{"formula": "amorphous indium gallium zinc oxide with an atomic ratio of In:Ga:Zn = 5:1:6", "case": "In atom (bonded to 5 O; 3.20 Å from the defect) at interstitial H (charge -1; as a hydroxyl; nearest metals Zn at 2.3 Å, Zn at 2.4 Å, Zn at 2.5 Å, In at 2.5 Å and Zn at 2.8 Å)", "xc": "HSE06 on r2SCAN geometries", "remark": "such values missed their lab check, which had only other elements; a learned potential made the glass; it may ionize in a larger cell; metals trap two of the electrons, and in HSE06 such forms are almost never as stable as charge +1", "quadrupole coupling C_Q of ¹¹⁵In [MHz]": 216}
{"formula": "amorphous InGaZnO4 of low density (5.24 g/cm³)", "case": "O atom (bonded to 2 Ga and 1 Zn; 3.24 Å from the defect) at an O vacancy (charge +2; the missing O was bonded to 1 In, 1 Ga and 1 Zn; nearest metals Ga at 2.4 Å, In at 2.5 Å, Zn at 2.6 Å, Ga at 2.8 Å and Zn at 3.3 Å)", "xc": "r2SCAN", "remark": "not checked against measurements; a learned potential made the glass; without the cell's charged background, about 0.2 eV higher per unit of positive charge; with the core hole its sign may differ", "initial-state O 1s binding-energy shift (relative to its element's mean in the defect-free film) [eV]": 0.78, "initial-state O 1s binding-energy shift (relative to the same atom without the defect) [eV]": 0.12}
{"formula": "unmodified ZrN (100) surface", "case": "ordered monolayer of the amine C4H11N (R-NH2 → RNH2*, R = butyl)", "xc": "r2SCAN+rVV10 on rev-vdW-DF2 geometries", "remark": "this kind of calculation missed its lab check", "packing density with the lowest energy per molecule (out of 3.18, 3.82 and 4.77) [molecules/nm²]": 3.18}
{"formula": "a-SiO2 (4.1 OH/nm²)", "case": "reaction O-H* + Si2Cl6 → O-SiCl3* + SiHCl3 (first ligand exchange; SiCl3 = trichlorosilyl), 1.45 nm² cell", "xc": "r2SCAN+rVV10", "remark": "one patch of a glass that a learned potential made", "H-Si distance at the transition state (a bond that the reaction forms) [Å]": 2.09, "Si-O distance at the transition state (a bond that the reaction forms) [Å]": 1.76, "O-H distance at the transition state (a bond that the reaction breaks) [Å]": 1.05, "Si-Si distance at the transition state (a bond that the reaction breaks) [Å]": 2.88, "lower bound on the transition state's imaginary frequency [cm-1]": 426}
{"formula": "GeTe", "sg": "R3m", "case": "polar rhombohedral structure, in uniaxial strain normal to (0001), lateral lattice held", "xc": "r2SCAN", "lowest phonon frequency (over a small supercell's wavevectors without the translations, negative if imaginary, at 13.5% tensile strain) [THz]": 0.85}
{"formula": "Se-doped BP (F-43m, 6.25% of P sites substituted, 2.7×10²¹ cm⁻³)", "case": "periodic array of neutral dopants, at the undoped r2SCAN lattice, no spin-orbit coupling", "xc": "LAK on r2SCAN geometries", "remark": "the same calculation in HSE06 missed its lab check", "calculated change in the band gap (undoped host with as many electrons in jellium) [eV]": -0.022, "optical effective mass (undoped host with as many electrons in jellium) [m_e]": 0.451, "unscreened plasma energy (undoped host with as many electrons in jellium) [eV]": 2.86}
{"formula": "amorphous indium gallium zinc oxide with an atomic ratio of In:Ga:Zn = 1:1:4", "case": "O atom (bonded to 4 Zn; 3.11 Å from the defect) at interstitial H (charge -1; as H on metal; nearest metals Zn at 1.6 Å, Zn at 1.8 Å, Zn at 2.7 Å, Zn at 3.0 Å and Ga at 3.1 Å)", "xc": "r2SCAN", "remark": "not checked against measurements; a learned potential made the glass; usually not the lowest form at this charge; without the cell's charged background, about 0.2 eV higher per unit of positive charge; with the core hole its sign may differ", "initial-state O 1s binding-energy shift (relative to its element's mean in the defect-free film) [eV]": 0.27, "initial-state O 1s binding-energy shift (relative to the same atom without the defect) [eV]": 0.05}
{"formula": "breakdown of SiH3N(CH3)2 already adsorbed on Si/Ti-terminated Ti5Si3(0001) into N(CH3)2* and SiH3*", "xc": "rev-vdW-DF2", "remark": "the program warned about an electronic state; it probably has a faster way to split", "N-Si distance in the transition state (breaking bond) [Å]": 3.19, "magnitude of the transition state's imaginary frequency (rigid slab) [cm-1]": 89, "net Bader charge on the adsorbate in the transition state [e]": -1.21, "zero-point correction to the forward barrier [eV]": -0.06}
{"formula": "solid phase of Sc(C17H29)(C8H8)", "case": "molecular crystal, space group P21/c, 4 formula units per primitive cell, hypothetical packing copied from the Y analogue", "xc": "r2SCAN-D4//rev-vdW-DF2", "remark": "the same calculation in rev-vdW-DF2 missed its lab check on differences between like compounds", "static sublimation energy (no vibrations) [kJ/mol]": 114.1, "sublimation enthalpy at 298 K (estimated as the static energy minus 2RT) [kJ/mol]": 109.1, "D4 dispersion part of the static sublimation energy [kJ/mol]": 84.1}
{"formula": "pristine Pt(111)", "case": "ordered monolayer of the alkyne C12H5F17 (R-C≡CH → RCC* + ½ H2, R = 1H,1H,2H,2H-perfluorodecyl)", "xc": "rev-vdW-DF2", "remark": "this kind of calculation missed its lab check", "packing density with the lowest energy per molecule (out of 2.5, 3 and 3.75) [molecules/nm²]": 2.50}
{"formula": "bare Rh(111)", "case": "C atom (in C2H6Si; bonded to 3 H and Si; one of 2 alike) of the adsorbed product of the step SiMe3* → SiMe2* + Me* (earlier: SiMe3(NMe2) dissociates at its bond to NMe2), coverage 1.01 per nm²", "xc": "r2SCAN+rVV10", "remark": "the product may have lower forms", "bond length C-H [Å]": 1.09, "bond length C-Si [Å]": 1.89, "height above the adsorbate-free surface's top heavy atom [Å]": 3.3}
{"formula": "amorphous indium gallium zinc oxide with an atomic ratio of In:Ga:Zn = 3:2:1", "case": "O atom (bonded to 1 In, 1 Ga and 1 Zn; 3.69 Å from the defect) at an O vacancy holding two H (charge 0; as two H on metals; the missing O was bonded to 1 In, 1 Ga and 1 Zn; nearest metals Ga at 1.8 Å, Zn at 1.9 Å, In at 2.2 Å, Ga at 3.2 Å and Ga at 3.5 Å)", "xc": "HSE06 on r2SCAN geometries", "remark": "such values missed their lab check; a learned potential made the glass", "quadrupole coupling C_Q of ¹⁷O [MHz]": 5.08}
{"formula": "m-HfO2", "case": "Zr_Hf-Sc_Hf complex, charge +1, spin 1, about C1 symmetry, nucleus: Hf with 7 O at 2.04 to 2.24 Å, 2.16 Å from the atom with the most spin", "xc": "PBEsol on HSE06 geometries", "net spin on the atom (in its Voronoi cell) [electrons]": -0.009}
{"formula": "zircon-type HfSiO4", "case": "H_i-P_Si complex, charge -1, spin 1/2, about C1 symmetry, nucleus: O with 1 P at 1.78 Å and 2 Hf at 2.09 to 2.23 Å, 1.78 Å from the atom with the most spin", "xc": "HSE06", "remark": "this charge is never the stable one", "principal ¹⁷O hyperfine value (smallest in size) [MHz]": -97.4, "principal ¹⁷O hyperfine value (middle in size) [MHz]": -98.0, "principal ¹⁷O hyperfine value (largest in size) [MHz]": -135, "core-polarization part of the isotropic ¹⁷O hyperfine coupling [MHz]": 8.34}
{"formula": "Re_6 cluster on the clean MgO(100) surface", "case": "lowest form found, unreacted with the surface", "xc": "PBEsol", "remark": "the same calculation in r2SCAN+rVV10 missed its lab check", "binding energy per atom against isolated adatoms (positive if bound) [eV]": 4.39, "energy to detach one atom as an isolated adatom [eV]": 6.94, "energy per atom relative to the bulk metal [eV]": 3.16, "binding energy per atom against free atoms (positive if bound) [eV]": 5.63, "energy to split into adsorbed clusters of 4 and 2 atoms [eV]": 7.64, "energy to split into adsorbed clusters of 3 and 3 atoms [eV]": 9.05}
{"formula": "zinc-blende GaSb", "sg": "F-43m", "case": "Be on Ga's site next to a vacancy of Sb, in its lowest form at each charge", "xc": "HSE06", "remark": "not checked against measurements", "change in formation energy at a hydrostatic volume change of -1.5% (charge +2, Fermi level at the valence band top) [meV]": 81, "change in formation energy at a hydrostatic volume change of +1.5% (charge +2, Fermi level at the valence band top) [meV]": -85, "change in formation energy at +2% biaxial strain in the (001) plane in the most favourable orientation (charge +2, Fermi level at the valence band top) [meV]": 117, "change in formation energy at +1% strain under uniaxial stress along [110] in the most favourable orientation (charge +2, Fermi level at the valence band top) [meV]": 28}
{"formula": "interstitial nitrogen near the interface between amorphous Al2O3 and the underlying amorphous InGa3Zn2O8", "case": "0.7 Å into the amorphous InGa3Zn2O8 from interface 2, bonded to 1 In + 2 O at charge +3, bonded to 1 Ga + 1 O + 2 Zn at charge -1", "xc": "HSE06", "remark": "one site in one model; shallow levels aren't counted; includes a wider rearrangement of the stack; a more oxidized form may be more stable", "stable charge with the Fermi level at the VBM of amorphous InGa3Zn2O8 [e]": 3, "stable charge with the Fermi level at the CBM of amorphous InGa3Zn2O8 [e]": 0.00}
{"formula": "aqueous cleavage of the Sn-O bond of Sn(OH)3-OSn(OH)2CH3 (a cluster model of a tin-oxo resist) by acid hydrolysis with H3O⁺", "case": "3 further explicit waters, etchant at 1 mol/L, hydrolysis", "xc": "ωB97M-V/SMD//B3LYP-D4", "remark": "this method missed its lab check; includes the metal's uptake of water; the metal may hold too few waters; forms with a further bridge, which can be much lower, were left out", "Gibbs energy of the reactant complex relative to the separated reactants (25 °C) [kJ/mol]": -65.9, "Gibbs energy of the transition state relative to the separated reactants (Sn-O breaks, 25 °C) [kJ/mol]": -30.9, "Gibbs energy of the product complex relative to the separated reactants (25 °C) [kJ/mol]": -53.3}
{"formula": "Ni2Si", "sg": "Pnma", "case": "S migration by the interstitial mechanism", "xc": "PBEsol on rescaled r2SCAN geometries", "remark": "not checked against measurements; the small cell strains the interstitial, raising its energy; the small cell strains the saddle, raising its energy; an unconverged hop may be higher", "migration barrier for diffusion along [010] (without zero-point energy) [eV]": 0.17, "migration barrier for diffusion along [010] (with zero-point energy from r2SCAN) [eV]": 0.16}
{"formula": "gaseous AsMe2(NEtMe)", "case": "name: (ethylmethylamino)dimethylarsine", "xc": "G0W0@ωB97X-D3(BJ)//ωB97X-D3(BJ)", "remark": "not checked against measurements", "binding energy of occupied level 16 (counted from the highest, with levels of like energy grouped) [eV]": 21.9, "binding energy of occupied level 17 (counted from the highest, with levels of like energy grouped) [eV]": 23.1, "binding energy of occupied level 18 (counted from the highest, with levels of like energy grouped) [eV]": 23.8, "binding energy of occupied level 19 (counted from the highest, with levels of like energy grouped) [eV]": 27.5}
{"formula": "gaseous W(CO)4(NH3)", "case": "name: amminetetracarbonyltungsten", "xc": "binary-encounter-Bethe (BEB) theory on G0W0 levels//ωB97X-D3(BJ)", "remark": "not checked against measurements", "total electron-impact ionization cross section at 50 eV [Å²]": 21.2, "total electron-impact ionization cross section at 70 eV [Å²]": 22.8, "total electron-impact ionization cross section at 100 eV [Å²]": 22.6, "total electron-impact ionization cross section at 200 eV [Å²]": 18.5, "total electron-impact ionization cross section at 500 eV [Å²]": 11.2, "total electron-impact ionization cross section at 1000 eV [Å²]": 6.89}
{"formula": "unpassivated (110) face of rutile-structured SnO2", "case": "ordered monolayer of the phosphonic acid C11H26NO3P (R-PO(OH)2 → RPO3H* + H*, R = 11-aminoundecyl, H* on a surface anion), 2.33 molecules per nm², 1 per cell", "xc": "rev-vdW-DF2", "remark": "this kind of calculation missed its lab check; sensitive to the slab's thickness; such changes were mostly too negative; protons moved, so the layer isn't quite the equation's product; may be far off, as the layer closes the slab's gap", "change in work function on coating (the step in the vacuum level, with no band bending) [eV]": -1.44}
{"formula": "zinc-blende ZnSe", "sg": "F-43m, cubic", "case": "V_Se-N_Se complex, charge -1, atom: Se with 4 Zn at 2.44 to 2.55 Å, 3.9 Å from the defect", "xc": "r2SCAN", "Bader charge of Se (ground state) [e]": -0.82, "change in the Bader charge of Se (from the perfect crystal) [e]": -0.01}
{"formula": "the reaction HCHO* → HCO* + H* on Ru(0001) precovered with 1.3 dmbd per nm²", "case": "1.59 nm² cell, dmbd: 2,3-dimethylbutadiene", "xc": "harmonic transition-state theory on rev-vdW-DF2", "remark": "this method missed its lab check on clean surfaces' barriers", "log10 of the forward rate constant in s⁻¹ (200 °C)": 12.9, "log10 of the forward rate constant in s⁻¹ (300 °C)": 13.0, "log10 of the forward rate constant in s⁻¹ (400 °C)": 13.1}
{"formula": "c-Si", "case": "Co_i-Zn_Si complex, net spin 0 μB at charge +1 and 1 μB at charge 0", "xc": "HSE06", "remark": "may be a broken-symmetry spin state; the spin is unsure; such energies were too low in their lab check", "vertical emission energy if radiative (electron capture at charge +1) [eV]": 0.95, "vertical photoionization energy (hole release from charge +1) [eV]": 0.19}
{"formula": "InP (F-43m) with Tl on 1.56% of the In sites (3.1×10²⁰ cm⁻³)", "case": "periodic array of neutral dopants, at the undoped r2SCAN+rVV10 lattice, no spin-orbit coupling", "xc": "LAK on r2SCAN geometries", "remark": "not checked against measurements", "shift of the valence band edge on doping (aligned at the host's cores) [eV]": 0.009, "spectral weight kept by the valence band edge [%]": 100, "share of the valence band edge on Tl [%]": 0.6, "shift of the conduction band edge on doping (aligned at the host's cores) [eV]": -0.035, "spectral weight kept by the conduction band edge [%]": 97, "share of the conduction band edge on Tl [%]": 3.0}
{"formula": "aqueous cleavage of the Ge-Ge bond of GeH(OH)2-GeH3 (a cluster model of germanium) by F⁻ with NH4⁺", "case": "3 further explicit waters, etchant at 1 mol/L, its parts already together, direct path with no adduct", "xc": "r2SCAN-D4/SMD//B3LYP-D4", "remark": "this method missed its lab check; the change with temperature is unreliable; ωB97M-V's barriers for Ge and SiGe are far above those from measured etch rates", "log10 of the Eyring rate per bond in s⁻¹ (80 °C, 1 mol/L of preassociated etchant)": -5.4}
{"formula": "aqueous cleavage of the Si-H bond of Si(CH3)3-H (a cluster model of hydrogen-rich SiC or SiCO) by HF", "case": "3 further explicit waters, etchant at 1 mol/L, direct path with no adduct", "xc": "ωB97M-V/C-PCM//B3LYP-D4", "remark": "this method missed its lab check; the change with temperature is unreliable", "log10 of the Eyring rate per bond in s⁻¹ (80 °C, 1 mol/L of etchant)": -9.6}
{"formula": "gaseous CuC8H17N2 in the saturated vapor over solid Cu2(iPr-amd)2", "case": "molecular crystal, space group C2/c, 4 formula units per primitive cell", "xc": "PBE0-D4//rev-vdW-DF2", "remark": "the same calculation in rev-vdW-DF2 missed its lab check on differences between like compounds; melting and decomposition are ignored; this method overstates metal-organics' vapor pressures, on average over tenfold; a very soft mode may overstate the entropy and pressure", "mole fraction (at the temperature where the vapor pressure is 1 Torr)": 1.8e-19}
{"formula": "AlN(10-10), with one NH2 on each top Al and one H on each top N", "case": "reaction N-H* + N-Al(NH2)2* → (N)2Al(NH2)* + NH3 (condensation; following N-H* + AlMe3 → N-AlMe2* + CH4 and then N-AlMe2* + NH3 → N-AlMe(NH2)* + CH4 and then N-AlMe(NH2)* + NH3 → N-Al(NH2)2* + CH4; the grafted Al is bonded to one N and one NH2 of the surface), 0.93 nm² cell", "xc": "r2SCAN+rVV10", "H-N distance at the transition state (a bond that the reaction forms) [Å]": 1.29, "Al-N distance at the transition state (a bond that the reaction forms) [Å]": 1.85, "N-H distance at the transition state (a bond that the reaction breaks) [Å]": 1.36, "Al-N distance at the transition state (a bond that the reaction breaks) [Å]": 3.53, "lower bound on the transition state's imaginary frequency [cm-1]": 1107}
{"formula": "O-vacancy defect close to the Al2O3 (amorphous)/ZnO(11-20) heterointerface", "case": "0.5 Å into the ZnO from interface 1", "xc": "r2SCAN", "remark": "one site in one model; a metastable level in HSE06; the same calculation in HSE06 missed its lab check", "transition level above valence band of ZnO (+1/0) [eV]": 0.94}
{"formula": "CH3CH(CH3)NH adsorbed on Co/Si-terminated CoSi2(110)", "xc": "optB88-vdW//rev-vdW-DF2", "remark": "the same calculation in rev-vdW-DF2 missed its lab check", "formation energy (against CH4(g), NH3(g) and H2(g)) [eV]": 0.57}